Simulation summary

## (101) surface of α-cristobalite SiO2 with a single-silanol density of 4.9 nm⁻², C atom (in C10H25HfN2O; bonded to 3 H and N; C-N 1.45 Å) of the adsorbed product of the step O-Hf(NEtMe)3* + tBuOH → O-Hf(NEtMe)2(OtBu)* + HNEtMe (earlier: Hf(NEtMe)4 binds at O-H and loses NEtMe as HNEtMe), coverage 0.61 × 10¹⁴ cm⁻²
PBEsol ΔSCF on r2SCAN+rVV10 geometries results
remark: its lab check passed, but had no case like this; the product may have lower forms
carbon 1s ionisation energy referred to the adsorbate-free surface's vacuum level after calibration against a single measured line: 290.89 eV